the reaction Rh(acac)(cod)* + O* → Rh(cyclo[CH2CH2CHCHCH2CHCHCH])(acac)* + OH* on Rh(211), acac: acetylacetonate, cod: 1,5-cyclooctadiene | harmonic transition-state theory on rev-vdW-DF2 (remark: this method missed its lab check on barriers; an adsorbate's ring lies on the surface, and has nearly left its metal; the barrier may be far too high, as the path may not begin at the reactant's lowest pose) | log10 of the reverse rate constant in s⁻¹ at 300 °C, per site at unit coverages -8.3
reaction Ru(C6H6)* + O* → Ru(cyclo[CCHCHCHCHCH])* + OH* on Ru(0001) | harmonic transition-state theory on RPBE//rev-vdW-DF2 (remark: an adsorbate's ring lies on the surface, and has nearly left its metal) | log10 of the reverse rate constant in s⁻¹ at 300 °C, per site at unit coverages 7.3
elementary step HCOOH* + F* → HCOO* + HF* on Ir(100) | harmonic transition-state theory on RPBE//rev-vdW-DF2 | log10 of the reverse rate constant in s⁻¹ at 300 °C, per site at unit coverages 3.0
the reaction MoHCp(CO)3* + O* → MoH(cyclo[CCHCHCHCH])(CO)3* + OH* on Mo(110) | harmonic transition-state theory on optB88-vdW//rev-vdW-DF2 (remark: the same calculation in rev-vdW-DF2 missed its lab check on barriers; an adsorbate's ring lies on the surface, and has nearly left its metal; a much lower path may exist) | log10 of the reverse rate constant in s⁻¹ at 300 °C, per site at unit coverages -3.6
reaction Al(EtCp)(CH3)2* → Al(CH3)2* + (EtCp)* on Al-terminated NiAl(100) | harmonic transition-state theory on rev-vdW-DF2 (remark: this method missed its lab check on barriers; no saddle, as the path falls straight to the products) | log10 of the reverse rate constant in s⁻¹ at 300 °C, per site at unit coverages 5.9 | log10 of the fraction of gas-phase collisions with the surface that lead to reaction at 300 °C 0.0
reaction Ni(EtCp)* → Ni(cyclo[C(CHCH3)CHCHCHCH])* + H* on Ni/Si-terminated NiSi(010) (axes b < a < c) | harmonic transition-state theory on rev-vdW-DF2 (remark: this method missed its lab check on barriers; a bond is so stretched that an adsorbate may be little more than its pieces; the barrier may be too low, as DFT didn't follow the whole path) | log10 of the reverse rate constant in s⁻¹ at 300 °C, per site at unit coverages 4.5